First-principles data

PBE gives InGaSbAs (112̄0) in R3m, no. 160 (thickness t = 6.6 Å) a surface energy σ of 0.3 J/m2. r2SCAN+rVV10 gives PtNiGe₂ (100) in Pmn2₁, no. 31 (thickness t = 3.6 Å) an average DOS within approximately ±0.2 eV of the Fermi level of 0.463 states/eV per atom. PET-OMat-S (machine-learned potential) gives a neutral Zr-on-Ti antisite in ZrTiSi₂ in Pmn2₁, no. 31 (32-atom host supercell, chemical potentials taken from the elemental phases) an energy of formation of -0.2 eV. r2SCAN predicts that a (101̄1) thin film of titanium monoxide (TiO) (thickness ≈ 7 Å) has an average DOS within approximately ±0.2 eV of the Fermi level of 0.434 states/eV per atom. PBE predicts that Ta₃Nb₂C₅ (010) in Immm, no. 71 (thickness t = 6.7 Å) (remark: doubtful: it includes the strain energy of another functional's geometry) has a surface energy σ of 1.5 J/m2. PBEsol gives an isolated sheet of Cr₂IBr₅ (remark: doubtful) a conduction band minimum below the vacuum level of 4.6 eV. LAK predicts that Ru₂CoNiAl₂ in P2/m, no. 10 has an average DOS within approximately ±0.4 eV of the Fermi level of 0.693 states/eV per atom, a spin polarization near EF of -14.03 % and a largest single-site spin moment (m_max) of 1.751 Bohr magnetons. revPBE gives the (11-20) surface of B2NP in R3m (7.3 Å film) (remark: doubtful: it includes the strain energy of another functional's geometry) a surface energy σ of 0.4 J/m2. optB88-vdW predicts that rocksalt lead telluride (001) in Fm3̄m, no. 225 (thickness t = 16.1 Å) has a surface energy σ of 0.4 J/m2. PBE predicts that the (100) surface of La2NiS4 in I4/mmm (7.0 Å film) has a WF of 4.9 eV. HSE06@PBE predicts that Al₂AsSb in R3m, no. 160 has a theoretical maximum gap around the Fermi energy of 1.072 eV and a theoretical HOMO-LUMO energy gap ΔEHL of 1.072 eV. PBE gives Si4GeC3 in P-43m an isotropic aggregate VS of 5.539 km/s and a Debye temperature from elastic constants of 778.1 K. Experiment gives Si (Fd-3m) a smallest direct gap of 3.35 eV (diamond, 0 K, at zone centre). SCAN predicts that silicon (Si) has a theoretical lowest direct bandgap of 2.861 eV. LDA predicts that a Cl-on-O substitution in cuprite cuprous oxide (1/8 substitution) (remark: doubtful: it includes the strain energy of another functional's geometry) has a ΔE_sub of 3.4 eV. PBEsol gives hcp rhodium (0001) in P6₃/mmc, no. 194 (thickness t = 8.7 Å) an average DOS within approximately ±0.2 eV of the Fermi level of 1.968 states/eV per atom. Experimentally, InN (P63mc) has a bulk modulus of 140 GPa (wurtzite, X-ray). r2SCAN gives indium nitride (InN) a bulk modulus B of 140 GPa.